When Cs3(NH3)4F3 (#220) is calculated with DFT-r2SCAN (remark: signs depend on the cell's orientation), the second-harmonic generation coefficient d14 is 0.36 pm/V.